Q: What does harmonic transition-state theory on RPBE//rev-vdW-DF2 give for the reaction Rh(hfac)(CO)2* → Rh(CO)2* + hfac* on Rh(211) precovered with 5.6 O per nm² (1.78 nm² cell, hfac: hexafluoroacetylacetonate) (remark: may be too fast, as any rise to the separated fragments isn't counted; DFT didn't follow the whole path)?
A: The log₁₀ of the reaction probability per gas-surface collision at 300 °C, without blocking by the layer is -18.2.